| Crystal | Space group | Functional | Lowest optical phonon frequency at Γ (imaginary shown as negative) [1/cm] |
|---|---|---|---|
| tetragonal MgPtCu$_{2}$ | P4/mmm, No. 123 | PET-OMat-S (machine-learned potential) | 142.8 |